Simulation summary

Ca2NaIO6 (space group No. 14), point defect O(i) by r²SCAN with HSE06 band edges → emission bandwidth at room temperature for electron capture by a center of charge +1 0.68 eV
ordered In1.5Al0.5O3 (space group No. 148), point defect O(i) by r²SCAN with HSE06 band edges (remark: further charges may be stable) → emission bandwidth at room temperature for electron capture by a center of charge +1 0.67 eV